Simulation summary

## amorphous In-Ga-Zn-O (In:Ga:Zn = 3:2:1), O atom (of a hydroxyl; neighbours In at 2.09 Å (which has 5 O), In at 2.19 Å (6 O); H at 0.985 Å; 0.98 Å from the defect) at interstitial H (charge +1; as a hydroxyl; nearest metals In at 2.5 Å, In at 2.7 Å, In at 2.7 Å, In at 2.9 Å and Ga at 2.9 Å), smeared by 1 eV, energy axis anchored to the peak position measured for ZnO
r²SCAN with a full core hole results
remark: such values missed their lab check; a learned potential made the glass
X-ray absorption onset E_onset at the O K edge (0.25 Mb criterion): 533.41 eV
centre of gravity of the oxygen K-edge X-ray absorption spectrum over 528–548 eV: 539.23 eV
O K-edge XANES peak energy (peak 1 of 2): 539.0 eV
absorption peak position E_peak at the O K edge (peak 2 of 2): 545.6 eV